Ba2SeS (P4/mmm), +2.4% biaxial strain in the (001) plane by GGA-PBEsol -> out-of-plane strain normal to (001) -0.695 %
Nb3V2N5 (I4/mmm), -0.5% biaxial strain in the (001) plane by GGA-PBEsol -> out-of-plane strain normal to (001) 0.364 %
orthorhombic barium metatitanate, -2.4% biaxial strain in the (001) plane by GGA-PBEsol -> out-of-plane strain normal to (001) 1.426 %
KLaRuO4 (I4mm), +1.5% biaxial strain in the (001) plane by GGA-PBEsol -> out-of-plane strain normal to (001) -0.825 %
Ba2TiSnO6 (P4/mmm), -3% biaxial strain in the (001) plane by GGA-PBE -> out-of-plane strain normal to (001) 2.333 %
KLaZr2O6 (I-42m), +0.8% biaxial strain in the (001) plane by GGA-PBE -> out-of-plane strain normal to (001) -0.515 %
Th3Al2 (P4/mbm), +1.5% biaxial strain in the (001) plane by r²SCAN -> out-of-plane strain normal to (001) -1.663 %
CsSnBrI2 perovskite (P4/mmm), +1.5% biaxial strain in the (001) plane by r²SCAN -> out-of-plane strain normal to (001) -0.425 %
tetragonal WO3 (P4/ncc), +1.2% biaxial strain in the (001) plane by r²SCAN -> out-of-plane strain normal to (001) -0.455 %
Ga2S2Te (I41md), -2.4% biaxial strain in the (001) plane by GGA-PBEsol -> out-of-plane strain normal to (001) 1.301 %
Al2AsPO8 (I-4), +2.4% biaxial strain in the (001) plane by GGA-PBEsol -> out-of-plane strain normal to (001) -1.345 %
ordered In0.75Ga0.25Se (I-42m), -0.5% biaxial strain in the (001) plane by DFT-LDA -> out-of-plane strain normal to (001) 0.267 %
NiAl2 (I4/mmm), -0.5% biaxial strain in the (001) plane by GGA-PBEsol -> out-of-plane strain normal to (001) 0.680 %
YbNiSb (F-43m), +2.4% biaxial strain in the (001) plane by GGA-PBEsol (remark: doubtful) -> out-of-plane strain normal to (001) -0.881 %
ordered Hf0.5Zr0.5NbO4 (P-4m2), -1% biaxial strain in the (001) plane by GGA-PBE -> out-of-plane strain normal to (001) 0.546 %
PbGe4 (I-4m2), +2.4% biaxial strain in the (001) plane by GGA-PBEsol -> out-of-plane strain normal to (001) -2.232 %